With phonons alone in r²SCAN, at 300 K, we obtain for GaCdDy (P63mc, hexagonal) an electron λ_mfp(300 K) of 27.0 nm. Calculations on Al4Os8Ge3Si6 (Cc, monoclinic) with DFT (r2SCAN) yield a net magnetization of 0.0 μB/atom. Calculations on Al3Si2(013) surface (Pmma, orthorhombic) with DFT-PBEsol yield a specific surface energy of 1.1 J m⁻². Calculations on NbTiS2 (Imm2, orthorhombic) with DFT-PBEsol yield a net magnetization of 0.0 μB/atom. With hybrid DFT (HSE06), we obtain for ScIn2Ga3O9 (P63cm) a calculated minimum vertical gap between the valence and conduction bands of 3.94 eV and a calculated band gap with SOC of 3.93 eV. As measured, Se0.5Te0.5 (alloy, P3121) has an optical gap of 0.75 eV (approximate, nominal composition, optical absorption). With hybrid DFT (HSE06), we obtain for Te3Se3 (R-3, rhombohedral) a calculated minimum vertical gap between the valence and conduction bands of 1.52 eV and a calculated band gap with SOC of 1.43 eV. Calculations on Cs4Ba3BiC4O12SeF3 (Pmm2, orthorhombic) with hybrid DFT (HSE06) yield a calculated energy band gap of 1.5 eV. Calculations on rock-salt CaTe (Fm-3m) with an optimally tuned hybrid (PBE-based, with a spin-orbit correction) yield a calculated difference between the minimum direct gap and the fundamental gap with the optimally tuned hybrid functional of 1.31 eV. With optB86b-vdW, we obtain for GaZnPt2 (P4/mmm, tetragonal) a cell volume per atom of 15 Å3/atom. With DFT (r2SCAN), we obtain for Nb11Zr3N (P4/mmm, tetragonal) a formation energy of -0.2 eV atom⁻¹. With hybrid DFT (HSE06), we obtain for MgBe3Se4 (P-4m2) a formation energy of -1.0 eV atom⁻¹. With hybrid DFT (HSE06), we obtain for ScCu2LuS4 (P3m1, trigonal) a calculated minimum vertical gap between the valence and conduction bands of 2.63 eV. Calculations on Ca3N2 (calcium nitride) (Pbca, orthorhombic) (temperature: 300) with hybrid DFT (HSE06) yield a HSE06 lattice thermal conductivity κ_lat in the c direction at room temperature from the phonon Boltzmann equation of 4.20 W/m-K. Calculations on NbAlLi2O4 (P63/mmc, hexagonal) with DFT (r2SCAN) yield a net magnetization of 0.0 μB/atom. Calculations on the (221) surface of W2MoTc (Fm-3m) with DFT-PBEsol yield a specific surface energy of 3.5 J m⁻². With Boltzmann equation in r²SCAN+rVV10, we obtain for InAlSb2 (I-42d) (temperature: 300, grain: 30) a mean κ_lat at room temperature obtained by solving the phonon Boltzmann equation with r2SCAN force constants of 14.50 W/m-K, a lowest principal lattice thermal conductivity at room temperature from the phonon Boltzmann equation with r2SCAN force constants of 13.52 W/m-K, a highest-to-lowest directional ratio of lattice thermal conductivity κ_l at room temperature obtained by solving the BTE with r2SCAN force constants of 1.11, a mean relative phonon linewidth at room temperature (BTE, r2SCAN) of 0.59 %, a relative coherence contribution to the lattice thermal conductivity at room temperature (BTE, r2SCAN) of 0.70 % and a direction-averaged κ_L (r2SCAN, phonon BTE, 300 K, grain size 30 nm) of 2.55 W/m-K.